First-principles data

Crystal & Space group & System & Method & Remark & Result \\
\hline
InGaZnO4 & P2/m & Si on Ga's site next to interstitial O, with its cations ordered, in its lowest form at each charge & hybrid DFT (HSE06) & not checked against measurements & trace of the relaxation volume tensor for q = -1, E$_F$ at the VBM 1.9 Å^3; relaxation volume of the defect with charge -1, electron chemical potential at the CBM -1.8 Å^3; sensitivity of the defect formation energy to biaxial tensile strain in the (001) plane, charge state -1, electron chemical potential at the VBM -201 meV/%; strain coefficient of the formation energy for uniaxial stress along [100], tension positive, charge state q = -1, E$_F$ = VBM -38 meV/% \\
AlN & - & $\mathrm{V_{Al}}$–$\mathrm{B_{Al}}$ complex, in its lowest form at each charge & hybrid DFT (HSE06) & not checked against measurements & trace of the relaxation volume tensor for q = -2, E$_F$ at the VBM -4.5 Å^3; relaxation volume of the defect with charge -2, electron chemical potential at the CBM -18.5 Å^3; sensitivity of the defect formation energy to biaxial tensile strain in the (001) plane, charge state -2, electron chemical potential at the VBM -164 meV/%; strain sensitivity of the defect formation energy under [100] uniaxial tensile stress, signed minimum over orientations (q = -2, Fermi level at VBM) -87 meV/%; formation energy change per unit tensile strain under [100] uniaxial stress, highest value over orientations, q = -2, E$_F$ at the valence band maximum -38 meV/% \\
α-Al2O3 & R-3c & vacancy of Al next to a vacancy of O, in its lowest form at each charge & HSEsol & not checked against measurements & relaxation volume ΔV$_{rel}$ of the 0 charge state 3.7 Å^3 \\
4H-SiC & - & $\mathrm{O_{i}}$–$\mathrm{N_{i}}$ complex, in its lowest form at each charge & DD-r²SCAN & not checked against measurements & trace of the relaxation volume tensor for q = -1, E$_F$ at the VBM 17.0 Å^3; relaxation volume of the defect with charge -1, electron chemical potential at the CBM 16.5 Å^3; sensitivity of the defect formation energy to biaxial tensile strain in the (001) plane, charge state -1, electron chemical potential at the VBM -398 meV/%; strain sensitivity of the defect formation energy under [100] uniaxial tensile stress, signed minimum over orientations (q = -1, Fermi level at VBM) -196 meV/%; formation energy change per unit tensile strain under [100] uniaxial stress, highest value over orientations, q = -1, E$_F$ at the valence band maximum -84 meV/% \\